When hydroxylated rutile SnO2(110), with 4.7 terminal OH and 4.7 bridging OH per nm², after adsorbing 1.6 HCl per nm² (A = 1.29 nm² per surface cell) is calculated with HSE06//r2SCAN+rVV10 (remark: sensitive to the slab's thickness), the change in vacuum level on surface modification, aligned to the potential in the slab interior is 0.13 eV.